Computed values

Compound; System; Theory; Remark; Result
bare Ru(0001) slab; "reaction Ru(tmm)(CO)3 → Ru(tmm)(CO)3* (between the inhibitors; Ru(tmm)(CO)3 = tricarbonyl(trimethylenemethane)ruthenium) at a full inhibitor layer of acetylacetone (enol) (bound by Hacac → C5H7O2* + ½ H2; 2.5 per nm²), less one molecule per cell,, 1.57 nm² cell, gas at 10 Pa"; transition-state theory on r2SCAN+rVV10; "not checked against measurements; from a constrained structure, not a true saddle; the top may be a constrained point on the way into the layer; with estimated vibrations"; "common logarithm of the net per-site reaction rate in s⁻¹ at 150 °C, competition from other reactions ignored 4.2; common logarithm of the net per-site reaction rate in s⁻¹ at 250 °C, competition from other reactions ignored 4.2; common logarithm of the net per-site reaction rate in s⁻¹ at 350 °C, competition from other reactions ignored 4.0"
a-SiO2 with a surface OH coverage of 4.1 per nm²; "reaction C2F3O2* + H* → CF3COOH at a full inhibitor layer of CF3COOH (bound by CF3COOH + OH* → C2O2F3* + H2O; 3.4 per nm²), 1.45 nm² cell"; transition-state theory on r2SCAN+rVV10; "this method missed its lab check on layers' densities and losses; a lower path may exist; one patch of a glass that a learned potential made; the adsorbed product is no minimum; the loss may only thin the layer; the products lie above the transition state; the slab has a lower form"; "common logarithm of the net per-site reaction rate in s⁻¹ at 150 °C, competition from other reactions ignored 1.6; common logarithm of the net per-site reaction rate in s⁻¹ at 250 °C, competition from other reactions ignored 4.8; common logarithm of the net per-site reaction rate in s⁻¹ at 350 °C, competition from other reactions ignored 6.8; common logarithm of the net per-site reaction rate in s⁻¹ at 450 °C, competition from other reactions ignored 8.1"
amorphous Si3N4 with 4.3 NH2 and 4.3 NH per nm²; "reaction Ru(PhEt)(Et-chd) → Ru(PhEt)* + Et-chd (Ru(PhEt)(Et-chd) = (1-ethyl-1,4-cyclohexadiene)(ethylbenzene)ruthenium) at a full inhibitor layer of acetic acid (bound by AcOH + NH2* → C2H3O2* + NH3; 4.3 per nm²), less one molecule per cell,, 1.16 nm² cell, gas at 10 Pa"; transition-state theory on rev-vdW-DF2//r2SCAN+rVV10; "not checked against measurements; crowded by its periodic images; from a constrained structure, not a true saddle; its edge-sharing tetrahedra may be unusually reactive; one patch of a glass that a learned potential made; the separated products may be too high; the slab has a lower form; with estimated vibrations"; "common logarithm of the net per-site reaction rate in s⁻¹ at 150 °C, competition from other reactions ignored -19.1; common logarithm of the net per-site reaction rate in s⁻¹ at 250 °C, competition from other reactions ignored -14.5; common logarithm of the net per-site reaction rate in s⁻¹ at 350 °C, competition from other reactions ignored -11.3"
clean (100) surface of TiN; "reaction C5H13O2Si* → C3H7* + C2H6O2Si* at a full inhibitor layer of trimethoxy(propyl)silane (bound by Si(nPr)(OMe)3 → SiC5H13O2* + CH3O*; 1.7 per nm²), 1.78 nm² cell"; transition-state theory on optB88-vdW//r2SCAN+rVV10; "r2SCAN+rVV10 missed its lab check on layers' densities and losses; an unconfirmed saddle; the product can fall back, so it assumes a further step that takes 1 s; the products may lie far above their lowest places; the saddle may be that of another motion; with estimated vibrations"; "common logarithm of the net per-site reaction rate in s⁻¹ at 150 °C, competition from other reactions ignored -17.9; common logarithm of the net per-site reaction rate in s⁻¹ at 250 °C, competition from other reactions ignored -14.5; common logarithm of the net per-site reaction rate in s⁻¹ at 350 °C, competition from other reactions ignored -12.2; common logarithm of the net per-site reaction rate in s⁻¹ at 450 °C, competition from other reactions ignored -10.5"
bare amorphous Al2O3 substrate; "reaction Hf(NMe2)4 → Hf(NMe2)3* + NMe2* (Hf(NMe2)4 = tetrakis(dimethylamido)hafnium) at a full inhibitor layer of (dimethylamino)trimethylsilane (bound by SiMe3(NMe2) → SiC4H12N* + CH3*; 0.9 per nm²), 1.11 nm² cell, gas at 10 Pa"; transition-state theory on optB88-vdW//r2SCAN+rVV10; "not checked against measurements; an unconfirmed saddle; one patch of a glass that a learned potential made; the product can fall back, so it assumes a further step that takes 1 s; with estimated vibrations"; "common logarithm of the net per-site reaction rate in s⁻¹ at 150 °C, competition from other reactions ignored -11.7; common logarithm of the net per-site reaction rate in s⁻¹ at 250 °C, competition from other reactions ignored -12.7; common logarithm of the net per-site reaction rate in s⁻¹ at 350 °C, competition from other reactions ignored -13.8"
bare W(110) slab; "reaction Hf(MeCp)2Me(OMe) → Hf(MeCp)2(OMe)* + Me* (Hf(MeCp)2Me(OMe) = methoxo(methyl)bis(methylcyclopentadienyl)hafnium) at a full inhibitor layer of butylphosphonic acid (bound by BuPO3H2 → PC4H10O3* + ½ H2; 5.4 per nm²), less one molecule per cell,, 1.48 nm² cell, gas at 10 Pa"; transition-state theory on rev-vdW-DF2//r2SCAN+rVV10; "not checked against measurements; from a constrained structure, not a true saddle; the final products' energy is unknown; the inhibitors move aside, over an unknown barrier; the reference layer relaxed to a lower form; with estimated vibrations"; "common logarithm of the net per-site reaction rate in s⁻¹ at 150 °C, competition from other reactions ignored -77.7; common logarithm of the net per-site reaction rate in s⁻¹ at 250 °C, competition from other reactions ignored -63.8; common logarithm of the net per-site reaction rate in s⁻¹ at 350 °C, competition from other reactions ignored -54.4"
a-HfO2 with a surface OH coverage of 6.7 per nm²; "reaction O-H* + Hf(MeCp)2Me(OMe) → O-Hf(MeCp)2Me* + MeOH (Hf(MeCp)2Me(OMe) = methoxo(methyl)bis(methylcyclopentadienyl)hafnium) at a full inhibitor layer of butylphosphonic acid (bound by BuPO3H2 + OH* → PC4H10O3* + H2O; 3.3 per nm²), less one molecule per cell,, 1.19 nm² cell, gas at 10 Pa"; transition-state theory on r2SCAN+rVV10; "not checked against measurements; a product has no bond to the surface, and might desorb; from a constrained structure, not a true saddle; one patch of a glass that a learned potential made; with estimated vibrations"; "common logarithm of the net per-site reaction rate in s⁻¹ at 150 °C, competition from other reactions ignored -3.3; common logarithm of the net per-site reaction rate in s⁻¹ at 250 °C, competition from other reactions ignored -3.4; common logarithm of the net per-site reaction rate in s⁻¹ at 350 °C, competition from other reactions ignored -3.5"
bare Cu(111) slab; "reaction HfCl4 → HfCl3* + Cl* at a full inhibitor layer of ethanethiol (bound by EtSH → C2H5S* + ½ H2; 6.1 per nm²), 1.48 nm² cell, gas at 10 Pa"; transition-state theory on rev-vdW-DF2//r2SCAN+rVV10; "not checked against measurements; a product has no bond to the surface, and might desorb; from a constrained structure, not a true saddle; includes a rearrangement of the surface; the inhibitors move aside, over an unknown barrier; the product can fall back, so it assumes a further step that takes 1 s; with estimated vibrations"; "common logarithm of the net per-site reaction rate in s⁻¹ at 150 °C, competition from other reactions ignored -14.7; common logarithm of the net per-site reaction rate in s⁻¹ at 250 °C, competition from other reactions ignored -14.2; common logarithm of the net per-site reaction rate in s⁻¹ at 350 °C, competition from other reactions ignored -13.9"